MACE-MPA-0 (machine-learned potential) run on COTi2 (R-3m), +2% biaxial strain in the (11-20) plane finished: ΔE vs. the undeformed cell = 10.18 meV/atom, average in-plane stress (tensile positive) = 7.716 GPa
CHGNet 0.3.0 (machine-learned potential) run on ScAl3C3 (P63/mmc), +1% uniaxial strain along [0001], other dimensions held finished: ΔE vs. the undeformed cell = 0.691 meV/atom, tension-positive uniaxial stress = 2.121 GPa
PET-OMat-S (machine-learned potential) run on AlBN2 (P3m1), +3% biaxial strain in the (0001) plane finished: ΔE vs. the undeformed cell = 25.16 meV/atom, average in-plane stress (tensile positive) = 15.23 GPa
EDIP (force field) run on 21R-CSi, +1.5% uniaxial strain along [0001] finished: ΔE vs. the undeformed cell = 2.955 meV/atom, tension-positive uniaxial stress = 6.085 GPa